{"formula": "lithium strontium sulfide Li2SrS2", "sg": "P-3m1", "case": "in the unit cell of Li2SrSe2", "xc": "GW (G₀W₀@r2SCAN)", "calculated min. direct gap [eV]": 5.097}
{"formula": "molybdenum tungsten oxide MoWO6", "sg": "P4/n", "xc": "r2SCAN+rVV10", "formation enthalpy [eV/atom]": -2.19}
{"formula": "intermetallic W5Ag", "sg": "Cmmm", "case": "under biaxial strain of +1% in the (001) plane", "xc": "EAM (force field)", "lowest zone-centre optic mode frequency (negative when imaginary) [cm^-1]": 113.9}
{"formula": "ZrTiTa2Nb4Ge4", "sg": "I4mm", "xc": "AM05", "average DOS within approximately ±0.4 eV of the Fermi level [states/eV per atom]": 0.490}
{"formula": "SrClBr", "sg": "P4/nmm", "xc": "MN15", "calculated energy band gap [eV]": 6.09}
{"formula": "In3P2As", "sg": "Imm2", "xc": "GGA-PBEsol", "transverse sound velocity v_t of the polycrystalline aggregate [km/s]": 2.445, "elastic Debye temperature θ_D [K]": 273.4}
{"formula": "SnGe3Si6", "sg": "Imm2", "case": "under biaxial strain of +1.5% in the (100) plane", "xc": "GGA-PBEsol", "remark": "without LO-TO splitting", "maximum zone-center phonon frequency (no LO-TO splitting) [cm^-1]": 458}
{"formula": "InGa3Sb2As2", "sg": "Pm", "xc": "GGA-PBEsol", "formation enthalpy [eV/atom]": -0.15}
{"formula": "lutetium zirconium nitride LuZr3N4", "sg": "Pm-3m", "xc": "PET-OMAD-S (machine-learned potential)", "remark": "without LO-TO splitting", "maximum zone-center phonon frequency (no LO-TO splitting) [cm^-1]": 494}
{"formula": "OsRuSe4", "sg": "P21/c", "xc": "r²SCAN", "B_0 [GPa]": 161}
{"formula": "TiCuAl2", "sg": "P4/mmm", "xc": "GGA-PBEsol", "C13 [GPa]": 90.17, "C33 [GPa]": 188.0, "C44 [GPa]": 102.8, "ν (Hill average)": 0.236, "aggregate compressional wave velocity V_P [km/s]": 6.964, "transverse sound velocity v_t of the polycrystalline aggregate [km/s]": 4.094}
{"formula": "rubidium copper phosphide RbCu4P3", "sg": "R-3m", "xc": "HSE", "cell volume per atom [Å³ per atom]": 18.2}